Simulation summary

Calculations on a (010) slab of ordered Hf0.5Zr0.5O2 (thickness ≈ 7 Å, indexed as {100} in the underlying tetragonal cell) with HSE06 hybrid DFT yield a CBM depth below vacuum of 1.73 eV.
Calculations on a (110) slab of SrCa2F6 (thickness ≈ 10 Å, indexed as {111} in the underlying cubic cell) with DFT-LDA yield a CBM depth below vacuum of 1.86 eV.
Calculations on the (100) face of t-ZrO2 (9.1 Å thick) with r2SCAN meta-GGA yield a CBM depth below vacuum of 1.93 eV. As measured, ZrO2 (phase not stated) has an electron affinity of 2.5 eV.
With DFT (PBE), we obtain for a (110) film of AlAs (about 14 Å thick, with P for the outermost As) a CBM depth below vacuum of 4.49 eV.
With DFT (PBEsol), we obtain for the (100) surface of Si3C2Ge in Imm2 (9.4 Å film) a CBM depth below vacuum of 4.80 eV.
With HSE06@PBE, we obtain for the (010) face of ordered Al0.5Ga0.5As in #8 (6.0 Å thick) a CBM depth below vacuum of 4.24 eV.
Calculations on a two-dimensional crystal of ordered GaSe0.5S0.5 in #186 (number of layers: 2) with PBE+D3(BJ) (remark: doubtful) yield a CBM depth below vacuum of 3.73 eV.
Calculations on the (11-20) surface of NaBiS2 in R-3m (16.1 Å film) with DFT (PBEsol) yield a CBM depth below vacuum of 3.36 eV.